| crystal | space group | method | energy of mixing from ZnHfN2 and MgHfN2 in the I-42d structure [meV/atom] |
|---|---|---|---|
| Hf2ZnMgN4 | C2, No. 5 | SevenNet-0+D3(BJ) (machine-learned potential) | 2.750 |